Computed values

[r2SCAN molecular dynamics] bare monoclinic HfO2(-111), one impact of a neutral 35 eV Ar atom, incident along the normal, aimed at a point 0.1 Å from the highest Hf atom, on a line that passes 1.69 Å from O at the top and 0.10 Å from Hf 0.9 Å below the top, slab at 0 K, depths below the host's highest atom, negative above it (remark: one trajectory, not a mean): kinetic energy of the projectile at t = 1 fs = 35.02 eV, kinetic energy of the projectile at t = 6 fs = 35.04 eV, kinetic energy of the projectile at t = 11 fs = 34.95 eV, kinetic energy of the projectile at t = 16 fs = 34.00 eV, kinetic energy of the projectile at t = 21.2 fs = 26.25 eV, kinetic energy of the projectile at t = 26.2 fs = 2.29 eV
[r2SCAN molecular dynamics] adsorbate-free W(100), one impact of a neutral 8 eV He atom, incident along the normal, on a line that passes 1.16 Å from W at the top and 1.63 Å from W at the top, slab at 0 K, depths below the host's highest atom, negative above it (remark: one trajectory, not a mean): kinetic energy of the projectile at t = 0.7 fs = 7.96 eV, kinetic energy of the projectile at t = 4 fs = 7.83 eV, kinetic energy of the projectile at t = 7.4 fs = 7.49 eV, kinetic energy of the projectile at t = 10.9 fs = 6.51 eV, kinetic energy of the projectile at t = 15.9 fs = 2.25 eV, kinetic energy of the projectile at t = 21.1 fs = 0.75 eV
[r2SCAN molecular dynamics] clean (100) surface of silicon with buckled dimers in a p(2×2) arrangement, one impact of a neutral 25 eV H atom, incident along the normal, aimed at a point 0.1 Å from the highest Si atom, on a line that passes 0.10 Å from Si at the top and 1.82 Å from Si 1.4 Å below the top, slab at 0 K, depths below the host's highest atom, negative above it (remark: the pseudopotentials make the closest collision's repulsion too low; one trajectory, not a mean): kinetic energy of the projectile at t = 5.4 fs = 24.16 eV, kinetic energy of the projectile at t = 6.4 fs = 22.74 eV, kinetic energy of the projectile at t = 7.3 fs = 21.69 eV